Calculated properties

With rev-vdW-DF2, we obtain for an individual V atom on an uncovered RuAl(110) substrate (remark: functionals disagree on its spin) a distance to the nearest Ru atom (at the easiest hop's saddle) of 2.09 Å, a height above the clean surface's outermost atom (at the easiest hop's saddle) of 1.83 Å, a Bader charge (at the easiest hop's saddle) of 0.50 e and a magnitude of its Hirshfeld spin moment (at the easiest hop's saddle) of 2.14 μB.
With r²SCAN+rVV10, we obtain for a single Co adatom on Ru(0001) with Pd in a quarter of its top layer (remark: the added element's arrangement is assumed) a distance to the nearest Ru atom (at its lowest site) of 2.41 Å, a height above the clean surface's outermost atom (at its lowest site) of 1.58 Å, a Bader charge (at its lowest site) of 0.22 e and a magnitude of its Hirshfeld spin moment (at its lowest site) of 2.18 μB.
Calculations on an isolated Mo atom adsorbed on Pt(111) covered by two pseudomorphic Ru overlayers with r²SCAN+rVV10 (remark: the program warned about an electronic state; the added element's arrangement is assumed) yield a distance to the nearest Ru atom (at its lowest site) of 2.35 Å, a height above the clean surface's outermost atom (at its lowest site) of 1.57 Å, a Bader charge (at its lowest site) of 0.47 e and a magnitude of its Hirshfeld spin moment (at its lowest site) of 0.00 μB.